Computed values

Crystal  Space group  experimental value  Method  Formation energy [eV per atom]
cubic CaF2  No. 225  formation enthalpy -1219.6 kJ/mol (fluorite, 298 K)  HSE06  -4.08
tetragonal GaRh2Ir4Mo  No. 123  -  r2SCAN  -0.32
orthorhombic PdWSi  No. 62  -  PBEsol  -0.27
orthorhombic AlNiLaMg  No. 36  -  SevenNet-l3i5 (machine-learned potential)  -0.41